Simulation summary

Hf2VZn(110) surface (space group No. 123), 11.6 Å thin film
functional: r2SCAN
density of states within about 0.2 eV of the Fermi energy: 1.352 states/eV per atom

SrCuGa2Al (space group No. 119)
functional: HSE06
density of states within about 0.2 eV of the Fermi energy: 0.286 states/eV per atom

Ir2Co2NiAl5 (space group No. 10)
functional: optB86b-vdW
density of states within about 0.2 eV of the Fermi energy: 0.419 states/eV per atom

CaPdZn2Ge (space group Imm2), (100) surface, 4.1 Å film
functional: TASK
remark: doubtful
density of states within about 0.2 eV of the Fermi energy: 0.497 states/eV per atom

ZrRuNiIn (space group No. 216)
functional: r2SCAN
density of states within about 0.2 eV of the Fermi energy: 0.728 states/eV per atom
mean magnitude of the group velocity on the Fermi surface: 3.689 10⁵ m/s

Rh4Pt5Zn(101) surface (space group No. 123), 8.1 Å thin film
functional: HISS
density of states within about 0.2 eV of the Fermi energy: 0.694 states/eV per atom

Ti5PdSb2 (space group I4/mcm), (100) surface, 10.4 Å film
functional: r2SCAN+SOC
density of states within about 0.2 eV of the Fermi energy: 1.171 states/eV per atom

Ru3PtGeSi3, film, in (110) orientation,, ~11 Å thick, outermost Si replaced by Ga
functional: PBEsol
density of states within about 0.2 eV of the Fermi energy: 0.368 states/eV per atom